Task: estimate the DFT-r2SCAN result for AlAgSiTe₄ (#82).
Answer: hole effective mass mh* harmonically averaged over directions 0.337 m₀, isotropic shear modulus μ (Hill approximation) 18.35 GPa, Hill-averaged Young's modulus 46.13 GPa, elastic stiffness coefficient c11 46.62 GPa and elastic stiffness coefficient c12 19.33 GPa

Task: estimate the DFT-PBEsol result for scandium indium aluminum nitride (ScIn₂AlN₄) (#10).
Answer: hole effective mass mh* harmonically averaged over directions 0.449 m₀, isotropic shear modulus μ (Hill approximation) 117.7 GPa, Hill-averaged Young's modulus 295.9 GPa, ν (Hill average) 0.257 and polycrystalline P-wave velocity 7.373 km/s

Q: What does DFT-PBEsol give for magnesium thallium indium chloride (MgTlInCl₄) (#8)?
A: The hole effective mass mh* harmonically averaged over directions is 1.325 m₀, the isotropic shear modulus μ (Hill approximation) is 9.36 GPa, the Hill-averaged Young's modulus is 23.28 GPa, the highest Γ-point phonon frequency of the simulation cell is 284.6 1/cm, the MgTl₂Cl₄–MgIn₂Cl₄ mixing energy (C2/m endmembers as reference) is 1.479 meV atom⁻¹ and the ν (Hill average) is 0.243.

Task: estimate the WC result for Na3AgI3Br (Pm-3m) (remark: doubtful).
Answer: hole effective mass mh* harmonically averaged over directions 0.456 m₀

Task: estimate the mBJ result for LaSbO4 (Cmmm).
Answer: hole effective mass mh* harmonically averaged over directions 1.248 m₀

Task: estimate the DFT-PBEsol result for francium potassium yttrium chloride (Fr₂KYCl₆) (#225) (remark: doubtful).
Answer: hole effective mass mh* harmonically averaged over directions 2.322 m₀

Q: What does optB86b-vdW give for AlB₃SbAs₃ (#8)?
A: The hole effective mass mh* harmonically averaged over directions is 0.218 m₀.

Q: What does DFT-r2SCAN give for calcium indium chloride (CaIn₂Cl₄) (#12) (remark: doubtful)?
A: The hole effective mass mh* harmonically averaged over directions is 1.836 m₀.

Task: estimate the rev-vdW-DF2 result for barium strontium bismuth bromide (BaSrBiBr) (#166) (remark: doubtful).
Answer: hole effective mass mh* harmonically averaged over directions 3.027 m₀

Q: What does HISS give for AlGaZnSeS₂Te (#1) (remark: doubtful)?
A: The hole effective mass mh* harmonically averaged over directions is 0.773 m₀.

Q: What does DFT (LDA) give for Ca₂SrBaO₂Se₂ (#156)?
A: The hole effective mass mh* harmonically averaged over directions is 1.215 m₀.

Task: estimate the DFT-PBEsol result for potassium palladium oxide (K₂PdO₂) (#36).
Answer: hole effective mass mh* harmonically averaged over directions 2.434 m₀, isotropic shear modulus μ (Hill approximation) 19.11 GPa, Hill-averaged Young's modulus 51.74 GPa, ν (Hill average) 0.354 and polycrystalline P-wave velocity 4.372 km/s

Q: What does DFT-HSE06 give for Ag₂POF₅ (#44) (remark: doubtful)?
A: The hole effective mass mh* harmonically averaged over directions is 8.591 m₀.

Task: estimate the DFT-HSE06 result for CsFrBr₂Cl₂ (#2) (remark: doubtful).
Answer: hole effective mass mh* harmonically averaged over directions 1.901 m₀

Task: estimate the DFT-r2SCAN result for Co₄P₄SeS₃ (#146).
Answer: hole effective mass mh* harmonically averaged over directions 0.469 m₀, highest Γ-point phonon frequency of the simulation cell 470.2 1/cm and CoPSe–CoPS mixing energy (P213 endmembers as reference) 11.39 meV atom⁻¹

Task: estimate the DFT-PBEsol result for SnGeSiN4 (Imma).
Answer: hole effective mass mh* harmonically averaged over directions 0.616 m₀, isotropic shear modulus μ (Hill approximation) 161.8 GPa, Hill-averaged Young's modulus 394.1 GPa, ν (Hill average) 0.218 and calculated Vickers hardness (empirical relation) 24.43 GPa

Q: What does AM05 give for HgMgSiGeP₄ (#82)?
A: The hole effective mass mh* harmonically averaged over directions is 0.251 m₀ and the MgHgSi₂P₄–MgHgGe₂P₄ mixing energy (I-4 endmembers as reference) is 0.559 meV atom⁻¹.

Q: What does PBEsol+U give for PbGe₃O₈ (#10)?
A: The hole effective mass mh* harmonically averaged over directions is 3.298 m₀.

Q: What does DFT-r2SCAN give for MgAs₂O₆ (#162) (remark: doubtful)?
A: The hole effective mass mh* harmonically averaged over directions is 3.059 m₀.

Task: estimate the DFT-HSE06 result for HfCs₂Cl₄Br₂ (#139) (remark: doubtful).
Answer: hole effective mass mh* harmonically averaged over directions 1.512 m₀

Q: What does DFT-PBEsol give for indium gallium aluminum phosphide (In₂GaAl₃P₆) (#156)?
A: The hole effective mass mh* harmonically averaged over directions is 0.314 m₀, the isotropic shear modulus μ (Hill approximation) is 40.07 GPa, the Hill-averaged Young's modulus is 102.7 GPa, the elastic stiffness coefficient c11 is 135.5 GPa and the elastic stiffness coefficient c12 is 54.48 GPa.

Task: estimate the DFT-PBEsol result for indium gallium scandium phosphide (InGaScP₃) (#186).
Answer: hole effective mass mh* harmonically averaged over directions 0.351 m₀, isotropic shear modulus μ (Hill approximation) 18.55 GPa, Hill-averaged Young's modulus 51.11 GPa, elastic stiffness coefficient c11 104.1 GPa and elastic stiffness coefficient c12 50.06 GPa

Q: What does LDA+U give for TaSbV₂O₁₀ (#38)?
A: The hole effective mass mh* harmonically averaged over directions is 1.750 m₀.

Task: estimate the PBEsol+D3 result for NaLi2H3I2ClBr3 (P1) (remark: doubtful).
Answer: hole effective mass mh* harmonically averaged over directions 3.609 m₀

Q: What does TASK give for Fr2CsH3 (I4/mmm)?
A: The hole effective mass mh* harmonically averaged over directions is 0.846 m₀.

Task: estimate the DFT-HSE06 result for HgPbSeTe (#156) (remark: doubtful: the gap is so narrow that the bands may be inverted).
Answer: hole effective mass mh* harmonically averaged over directions 0.235 m₀

Q: What does DFT (LDA) give for PtSnS₂Se₂ (#12) (remark: doubtful: the gap is so narrow that the bands may be inverted)?
A: The hole effective mass mh* harmonically averaged over directions is 0.384 m₀.

Q: What does OFR2 give for Al₆PAs₅ (#21)?
A: The hole effective mass mh* harmonically averaged over directions is 0.275 m₀.

Q: What does DFT-r2SCAN give for Ca₄SeTe₃ (#160) (remark: doubtful)?
A: The hole effective mass mh* harmonically averaged over directions is 1.860 m₀.

Task: estimate the DFT-r2SCAN result for Al₃In₄P₆Sb (#8).
Answer: hole effective mass mh* harmonically averaged over directions 0.262 m₀

Q: What does DFT-PBEsol give for InNaSeTe (#24)?
A: The hole effective mass mh* harmonically averaged over directions is 0.412 m₀, the isotropic shear modulus μ (Hill approximation) is 5.69 GPa, the Hill-averaged Young's modulus is 15.60 GPa, the ν (Hill average) is 0.371 and the polycrystalline P-wave velocity is 2.538 km/s.

Task: estimate the DFT-PBEsol result for ScAl2N3 (Imm2).
Answer: hole effective mass mh* harmonically averaged over directions 2.161 m₀, isotropic shear modulus μ (Hill approximation) 72.70 GPa, Hill-averaged Young's modulus 192.1 GPa, ν (Hill average) 0.321 and polycrystalline P-wave velocity 9.081 km/s